{"formula": "beta-Si3N4 (0001) surface bearing 6.0 NH2 and 6.0 NH per nm²", "case": "etch step (*N)Si(OH)3 + H2O(g) + NH3(g) → *NH + NH3(g) + Si(OH)4(g) (H2O breaking the last Si-N back bond, with NH3 as the proton's relay; once the site has reacted with 2 H2O), 1.50 nm² slab cell", "xc": "r2SCAN+rVV10", "N-H distance of the newly formed bond in the product [angstrom]": 1.01}